compound, space group, method, plasma frequency [eV], rms Fermi velocity [×10⁵ m/s], resistivity times mean free path [×10⁻¹⁶ Ω m²], lowest plasma frequency [eV], highest plasma frequency [eV], resistivity times mean free path along best axis [×10⁻¹⁶ Ω m²]
AlGaCu4TiSc, P4/mmm, r2SCAN meta-GGA, 4.28, 6.32, 17.4, 4.26, 4.33, 17.3